Calculated properties

Within DFT-PBEsol, monoclinic Rh₂Co (space group Cm) (spins 120° spiral) (remark: doubtful) is found to have an energy relative to the state initialized with parallel spins of 152.2 meV per Co atom.
monoclinic CoAgRu₆ (space group P2/m) (on the lattice of CoAgCu6) was studied in DFT-r2SCAN, where its ⟨d_NN⟩ equals 2.550 Å and its average of the 12 shortest interatomic distances from the Ru site equals 2.588 Å.
Y2Ga4ScAlN8 (space group Amm2) (-1% uniaxial strain along [001]) was studied in BLYP, where its calculated direct gap E_g,dir equals 2.008 eV.
Within MACE-MPA-0 (machine-learned potential), monoclinic hexaindium heptasulfide (In₆S₇) (space group P2₁/m) (+0.75% biaxial strain in the (001) plane) is found to have an energy difference ΔE with respect to the unstrained lattice of 0.608 meV per atom and a mean in-plane stress σ_∥ (positive = tensile) of 0.527 GPa.